Calculated properties

Q: What does GGA-PBE give for ScGa$_2$AlN$_4$ (space group P-42m, no. 111) (-1% biaxial strain parallel to (001))?
A: The hole mass (harmonic mean over directions) is 1.562 m_e.

Q: What does GGA-PBE give for L10 IrMn (space group P4/mmm, no. 123)?
A: The density of states within about 0.4 eV of the Fermi level is 1.045 states/eV per atom and the largest spin moment on one atom is 2.371 μB.

Task: estimate the PBE+D3(BJ) result for HfTe2 (space group P-3m1).
Answer: elastic constant C13 14.03 GPa, elastic constant C33 55.65 GPa, elastic constant C44 22.70 GPa and Poisson's ratio (Hill average) 0.188

Q: What does rev-vdW-DF2 give for NbPI (space group P-6m2, no. 187) (at 2 gigapascals)?
A: The lattice constant a is 3.487 Å, the lattice constant c is 12.53 Å, the density is 6.314 g/cm³, the mean distance to the nearest neighbour is 2.672 Å, the shortest distance from I to its first shell of neighbours is 2.828 Å and the longest distance from I to its first shell of neighbours is 2.828 Å.

Task: estimate the PET-MAD-S 1.6 (machine-learned potential) result for Nb$_2$AuCuSi$_4$ (space group P-4m2, no. 115).
Answer: shear modulus (Hill average) 81.06 GPa, Young's modulus (Hill average) 205.2 GPa, elastic constant C11 244.2 GPa, elastic constant C12 136.7 GPa, elastic constant C13 86.41 GPa and elastic constant C33 218.3 GPa

Q: What does LAK give for LiGaSiO$_4$ (space group C2/m, no. 12) (remark: doubtful: it includes the strain energy of another functional's geometry)?
A: The formation energy is -2.5 eV per atom.

Task: estimate the PBE+SOC result for LaIn$_3$ (space group Pm-3m, no. 221).
Answer: volume 28 Å³ per atom

Task: estimate the rev-vdW-DF2 result for MnTiO$_2$Br$_2$ (space group Pmm2, no. 25) (+2% biaxial strain parallel to (001)).
Answer: volume 19 Å³ per atom